First-principles data

At the rev-vdW-DF2 level, SiH4 adsorbed on Si-terminated NiSi2(111) precovered with 7.8 CO per nm² (1.15 nm² cell) (remark: the surface itself rearranges; the layer rearranges into a lower form than its reference; an adsorbed state may be short-lived; the layer has a lower arrangement that the search missed; the layer is metastable) shows a net Bader charge on the adsorbate of 0.02 e, a work function change on adsorption of -0.10 eV and a highest harmonic wavenumber of the adsorbate of 2192 cm-1.
According to harmonic transition-state theory on r²SCAN+rVV10//rev-vdW-DF2, the reaction MoH2Cp2* + O* → MoH2(Cp)* + cyclo[CH(O)CHCHCHCH]* on Mo(111) (remark: the same calculation in rev-vdW-DF2 missed its lab check on barriers; the barrier may be far too high, as the path may not begin at the reactant's lowest pose; DFT didn't follow the whole path) has a log10 of the backward rate constant in s⁻¹ (300 °C, per site at unit coverages) of 1.5.
At the rev-vdW-DF2//r²SCAN+rVV10 level, the reaction O-SiH2(NEt2)* + H2 → O-SiH3* + HNEt2 (co-reactant's ligand exchange; following O-H* + SiH2(NEt2)2 → O-SiH2(NEt2)* + HNEt2; the grafted Si is bonded to one O of the surface) on α-cristobalite SiO2(101) with 4.9 single silanols per nm² (1.63 nm² cell) (remark: not checked against measurements) shows an adsorption energy before reaction (negative if bound) of -0.05 eV, a reaction energy (from the separated reactants to the separated products) of 0.96 eV, a reaction energy (from the separated reactants to the adsorbed products, before desorption) of 0.43 eV and a desorption energy of the gaseous product of 0.54 eV.
At the HSE06 on r²SCAN geometries level, an O atom (bonded to 4 In; 3.31 Å from the defect) at an O vacancy (charge +2; the missing O was bonded to 3 In and 1 Ga; nearest metals Ga at 2.0 Å, In at 2.3 Å, In at 2.4 Å, In at 2.9 Å and In at 3.5 Å) in amorphous mixed oxide of indium, gallium and zinc in the atomic proportions 10:1:1 (remark: such values missed their lab check; a learned potential made the glass; includes a lasting rearrangement of the glass) shows a quadrupole coupling C_Q of ¹⁷O of -2.79 MHz.